Simulation summary

rutile (TiO2), Mo(Ti) center, at the chemical-potential limit giving the lowest formation energy, Δμ(Mo) = 0 eV, Δμ(Ti) = -3.62 eV (elemental references); r2SCAN with HSE06 band edges (remark: not checked against measurements); defect formation energy of the +2 charge state for EF at the valence band edge: -4.31 eV; defect formation energy of the +1 charge state for EF at the valence band edge: -2.06 eV; defect formation energy of the 0 charge state for EF at the valence band edge: 0.46 eV; defect formation energy of the -1 charge state for EF at the valence band edge: 3.11 eV; formation energy ΔEf with the Fermi level at the center of the bandgap: -0.93 eV
wurtzite ZnO with Mg on 50% of the cation sites, stress-free, one quasi-random Zn24Mg24O48 cell, single domain; r2SCAN+rVV10 (remark: not checked against measurements); elastic constant C11: 207 GPa; elastic constant C12: 119 GPa; elastic constant C13: 107 GPa; elastic constant C33: 182 GPa; elastic constant C44: 47 GPa
layered hexagonal (held flat) GaN with Yb on 8.33% of the cation sites, stress-free, one quasi-random Ga44Yb4N48 cell; HSE06 on r2SCAN+rVV10 geometries (remark: not checked against measurements); ΔE relative to wurtzite: 418.5 meV per formula unit
low quartz (SiO2), Pd(Si) center, net spin moment: 1 μB for charge +1, 2 μB for charge 0; r2SCAN (remark: the spin is unsure; a lower state was found; from an extrapolated curve; such barriers missed their lab check, and real ones can be far lower); hole capture barrier Eb (classical, CCD, initial charge state q = 0): 0.05 eV; non-radiative hole-capture barrier by Marcus theory, starting from charge state 0: 0.06 eV
the reaction Ru(C6H6)(chd)* → Ru(cyclo[CCHCHCHCHCH])(chd)* + H* on Ru(0001) precovered with 10.1 H per nm², 1.59 nm² cell, chd: 1,3-cyclohexadiene; RPBE//rev-vdW-DF2 (remark: the search may have missed a lower arrangement of the layer; the reactant is unbound in this method, so this means little); activation energy from the adsorbed reactant: 0.45 eV
LaIr2Ge2 in P4/nmm, No. 129, crystal structure from r2SCAN; LAK + Boltzmann transport with a constant mean free path (remark: the same calculation in r2SCAN missed its lab check; a component's sign depends on the scattering that is assumed; so anisotropic that a polycrystal's value can lie far from the mean); ordinary Hall coefficient R0 at 295 K in a weak field parallel to a (negative for electron-like carriers): 4.89 ×10⁻¹⁰ m³/C; ordinary Hall resistivity per unit field ρH/B at 295 K for weak B along c (negative for electron-like conduction): 0.594 ×10⁻¹⁰ m³/C; 295 K ordinary Hall coeff. (low field, avg. over directions, − for electrons, + for holes): 3.46 ×10⁻¹⁰ m³/C
Al3Ti in I4/mmm, No. 139, freestanding 0.64-nm-thick (001)-oriented thin film, D022 structure, 3 atomic layers, both faces Al-terminated, 300 K, current along [110]; PBEsol on rescaled r2SCAN geometries (remark: not checked against measurements); G_ball/W (ΔEF = -0.2 eV): 3.13 G₀/nm; G_ball/W (ΔEF = -0.1 eV): 3.79 G₀/nm; G_ball/W (ΔEF = +0.1 eV): 6.18 G₀/nm; G_ball/W (ΔEF = +0.2 eV): 6.06 G₀/nm
gas-phase dissociative ionization e⁻ + Mo(MeCp)(CO)2 → Mo(MeCp)(CO) + CO⁺ + 2 e⁻; r2SCAN-D4//ωB97X-D3(BJ) (remark: not checked against measurements; a ground state's spin is unsure); minimum energy thermochemically required for the reaction at 0 K: 16.22 eV
product complex (PC) for the silylation Co(CH2CHCH2)(CO)3(g) + SiH2Cl2(g) → Co(SiHCl2)(CO)3(g) + CH3CHCH2(g), singlet state; ωB97X-D3(BJ); H–C separation for the bond created by the reaction: 1.10 angstrom; Mayer bond order (MBO) of the H–C bond created during the reaction: 0.96
a-GaZnO (Ga:Zn = 5:1), O atom (bonded to 3 Ga; 3.62 Å from the defect) at interstitial H (charge -1; as H on metal; nearest metals Ga at 1.6 Å, Ga at 2.5 Å, Ga at 2.8 Å, Ga at 3.0 Å and Ga at 3.3 Å); r2SCAN (remark: such values missed their lab check; a learned potential made the glass; usually not the lowest form at this charge); ¹⁷O quadrupolar coupling constant C_Q: 4.61 MHz; asymmetry parameter η of the electric field gradient tensor: 0.76
amorphous InGaZnO_x (In/Ga/Zn molar ratio 10/1/1), O atom (of a hydroxyl; neighbours In at 2.11 Å (which has 6 O), In at 2.13 Å (6 O); H at 0.973 Å; 0.97 Å from the defect) at interstitial H (charge +1; as a hydroxyl; nearest metals In at 2.6 Å, In at 2.6 Å, Ga at 2.7 Å, In at 3.1 Å and Zn at 3.2 Å); LAK ΔSCF on r2SCAN geometries (remark: a learned potential made the glass; without the cell's charged background, about 0.2 eV higher per unit of positive charge); O 1s binding energy relative to the average for oxygen in the defect-free film: 2.31 eV
gas-phase reaction Si(OMe)3(OtBu) → Si(OH)(OMe)3 + Me2C=CH2; transition-state theory on PBE0-D3(BJ) (remark: not checked against measurements); log10 of the first-order rate coefficient at the high-pressure limit, in s⁻¹, at 200 °C: -10.6; log10 of the first-order rate coefficient at the high-pressure limit, in s⁻¹, at 300 °C: -6.3; log10 of the first-order rate coefficient at the high-pressure limit, in s⁻¹, at 400 °C: -3.3
parallel bilayer of PtS2 sliding from AbC AbC to AbC BcA stacking, site order: bottom to top, uppercase = anion; optB86b-vdW (remark: not checked against measurements); lattice constant a (taken from the isolated layer and kept fixed): 3.544 angstrom
wet-etch step in which HF and H3O⁺ in water jointly break the Zr-O bond of the ZrO2 cluster model ZrF3-OZr(OH)3, extra explicit H2O: 3, etchant: 1 mol/L, preassociated, pathway: metal binds incoming ligand first; B3LYP-D4/C-PCM (remark: this method missed its lab check; the metal has fewer neighbors than in many solids, so may react far more easily than its film; the metal may hold too few waters; ωB97M-V's barriers on metals are below measured ones; forms with a further bridge, which can be much lower, were left out); G(top) − G(bottom) at 25 °C for the two points that set the ωB97M-V barrier: 55.2 kJ/mol
amorphous Al2O3 with 7.2 OH per nm², reaction O-H* + butanal → O-(butanal·H)*, 1.11 nm² cell; rev-vdW-DF2//r2SCAN+rVV10 (remark: r2SCAN+rVV10 missed its lab check on barriers; includes a surface proton's move; one patch of a glass that a learned potential made; other bonds change too; the slab has a lower form); activation barrier from the adsorbed state: 0.97 eV
SrTiO3/CaHfO3 superlattice (perovskite structure, (111) orientation), 1 and 1 cation planes in turn, stress-free, space group Pc, pseudocubic axes a ≤ b ≤ c, single domain at 0 K and fixed strain; PBEsol (remark: the same calculation in r2SCAN+rVV10 missed its lab check; the cell is polar, so this may be a frozen ferroelectric's response; omits the quantum motion that keeps real SrTiO3 non-polar); smallest principal component of the static permittivity tensor: 48.0; middle eigenvalue of ε_static: 53.1; largest principal zero-frequency dielectric constant: 57.1
CoSi2 in Fm-3m, No. 225, cubic fluorite, shear plane (001), shear direction [110], all other σij = 0; r2SCAN (remark: the structure may change to another form before the highest stress; past the first instability in r2SCAN); strain perpendicular to the slip plane at a shear strain of 14.9%: -1.5 %; strain perpendicular to the slip plane at a shear strain of 15.8%: -1.6 %; strain perpendicular to the slip plane at a shear strain of 17.5%: -1.6 %; strain perpendicular to the slip plane at a shear strain of 21%: -1.6 %; strain perpendicular to the slip plane at a shear strain of 24.5%: -1.4 %; strain perpendicular to the slip plane at a shear strain of 28%: -1.0 %
missing Ti atom in amorphous Ru50Ti50, averaged over sites; r2SCAN (remark: not checked against measurements; a learned potential made the glass; only 1 site gave a value; sites were chosen for an easy hop of the host's atom); Ti–vacancy exchange barrier for a neighbouring Ti atom: 1.02 eV
clean RuAl(110) surface, C atom (bonded to 3 H and C; one of 2 alike) of intact adsorbed tricarbonyl(2,3-dimethylbutadiene)ruthenium, adsorbate coverage of 1.00 per nm²; r2SCAN on r2SCAN+rVV10 geometries (remark: at best metastable, as a reacted form is lower); ground-state Bader charge of C: -0.01 e; CLS_max − CLS_min for C 1s over like atoms (initial state): 0.09 eV
C2H2/t-WSi2(112) (Si-terminated); rev-vdW-DF2; vibrational zero-point energy change accompanying adsorption: 0.1 eV; adsorbate net charge from Bader charge analysis: -1.74 e; work function change upon adsorption at one adsorbate per 1.24 nm²: -0.22 eV; highest adsorbate normal-mode frequency (harmonic approximation): 3023 cm⁻¹
product complex (PC) for the silylation NbI5(g) + Si2H6(g) → Nb(SiH3)I4(g) + SiH3I(g), singlet state; ωB97X-D3(BJ); Si–I separation for the bond created by the reaction: 2.45 angstrom; Mayer bond order (MBO) of the Si–I bond created during the reaction: 1.04
amorphous InGaZnO_x (In/Ga/Zn molar ratio 3/1/1), In atom (bonded to 5 O at 2.05 to 2.29 Å), defect-free, melt-quenched sample 4; HSE06 on r2SCAN geometries (remark: such values missed their lab check, which had only other elements; a learned potential made the glass); ¹¹⁵In quadrupole coupling C_Q (eQV_zz/h): 257 MHz
sinoite (Si2N2O), Sb(Si) center, charge 0, spin 1/2, about C1 symmetry, nucleus: N with 2 Si at 1.71 to 1.72 Å and 1 Sb at 2.02 Å, 2.02 Å from the atom with the most spin; r2SCAN on HSE06 geometries; ¹⁴N nuclear quadrupole coupling constant: -2.72 MHz; Voronoi spin population of the atom: 0.016 electrons
Si, nearest-neighbor V(Si)–V(Si) pair, charge +1, spin 1/2, about C2h symmetry, nucleus: Si with 4 Si at 2.36 Å, 5.88 Å from the atom with the most spin, mean of 2 alike; PBEsol on HSE06 geometries (remark: the ground state is unsure; not the lowest state that a search found; the isotropic part lacks core polarization); A_iso(²⁹Si): -10.4 MHz; anisotropic ²⁹Si hyperfine constant b (A∥ = a + 2b): -0.75 MHz